First-principles data

Crystal; Functional; Remark; Result
Ge0.26Te0.11Se0.45S0.18 glass; DFT-r2SCAN; a learned potential made the glass; low-frequency dielectric constant 8.03
Ag0.22In0.11Se0.67 glass; r2SCAN+rVV10; a learned potential made the glass; "material density 5.845 g/cm3; Young's modulus of elasticity 28.8 GPa; average bond length 2.647 Å; ΔE_f -0.131 eV/atom"
Ta0.55Si0.45O2.275 glass; DFT-r2SCAN; a learned potential made the glass; low-frequency dielectric constant 9.31
Zn0.54Ga0.4Sn0.06O1.26 glass; r2SCAN+rVV10; a learned potential made the glass; "material density 5.425 g/cm3; Young's modulus of elasticity 97.9 GPa; ⟨CN_cation⟩ 4.39; average bond length 1.950 Å; ΔE_f -1.77 eV/atom"